| Formula | Symmetry | Case | Theory | Frequency at 50% cumulative lattice thermal conductivity [cm-1] | Frequency at 90% cumulative lattice thermal conductivity [cm-1] |
|---|---|---|---|---|---|
| ErMoO<sub>4</sub>F | P2<sub>1</sub>/c | T = 600 K | DFT (r2SCAN) | 48 | 761 |